Calculated properties

We ran ωB97M-V//ωB97X-D3(BJ) on gaseous Fe(NO)2 (name: dinitrosyliron) (remark: not checked against measurements; unsure, as CCSD(T) disagrees; spin-contaminated) and found that its adiabatic ionization energy is 8.04 eV.